First-principles data

- zircon gadolinium vanadate: r2SCAN+rVV10 cohesive energy 6.73 eV per atom
- CaI2 (calcium iodide) (P-3m1, trigonal), on the r2SCAN+rVV10 structure: diffusion Monte Carlo cohesive energy 3.41 eV per atom; vs experiment: cohesive energy = 3.18 eV per atom (heats of formation)